Simulation summary

CaS2 (calcium disulphide) (P-3m1)
functional: DFT-LDA
D(E) averaged from about 0.2 eV below to about 0.2 eV above EF: 1.151 states/eV per atom
average Fermi velocity: 2.520 10⁵ m/s

Ge3SiC (Ima2)
functional: TPSS
D(E) averaged from about 0.2 eV below to about 0.2 eV above EF: 0.097 states/eV per atom

ε-NbN (P63/mmc), at 3 GPa
functional: r2SCAN meta-GGA
D(E) averaged from about 0.2 eV below to about 0.2 eV above EF: 0.545 states/eV per atom

CoVBaP2 (I-4m2), same cell size and shape as SrVCoP2
functional: r2SCAN meta-GGA
D(E) averaged from about 0.2 eV below to about 0.2 eV above EF: 0.594 states/eV per atom
spin polarisation near the Fermi level: -26.50 %
largest on-site spin moment: 1.197 μ_B